Computed values

WMoFeB2 (Cmmm) by revPBE (remark: doubtful: it includes the strain energy of another functional's geometry) => formation energy -0.4 eV per atom
In4P2AsSb (R3m) by PBEsol+D3(BJ) => formation energy -0.1 eV per atom
MnCoPd (I4mm) by PBEsol => formation energy 0.1 eV per atom
Bi2ScAlO6 (P4/mmm) by r2SCAN => formation energy -2.2 eV per atom